DFT results

| compound | space group | theory | remark | formation energy [eV per atom] |
|---|---|---|---|---|
| KBa2O6Br | R-3 | WC | - | -1.42 |
| rhombohedral TlLi2BiCl6 | R-3, #148 | HSE06 hybrid DFT | - | -1.40 |
| orthorhombic FeCoB2 | Amm2, #38 | SevenNet-0 (machine-learned potential) | - | -0.41 |
| hexagonal ErTi3N4 | P6_3/mmc, #194 | MACE-MPA-0 (machine-learned potential) | - | -1.73 |
| WMoIrRh | Pmmm | HSE06 hybrid DFT | - | -0.29 |
| HfZr3Ti3Mg | P3m1 | PET-MAD-S 1.6 (machine-learned potential) | - | 0.09 |
| tetragonal MgCoPb | P4/nmm, #129 | PET-OMat-S (machine-learned potential) | - | 0.09 |
| Lu3PBi2 | P-3m1 | MS0 | doubtful: it includes the strain energy of another functional's geometry | -1.02 |
| tetragonal TaNbS | P4mm, #99 | rVV10 | - | -0.66 |
| YZr2Co3 | P4/mmm | DFT-LDA | doubtful: it includes the strain energy of another functional's geometry | -0.30 |
| TiMo5NiPt | Pmm2 | BEEF-vdW | doubtful: it includes the strain energy of another functional's geometry | -0.10 |
| orthorhombic CdZn2STe2 | C222, #21 | MS-B86bl | doubtful: it includes the strain energy of another functional's geometry | -0.30 |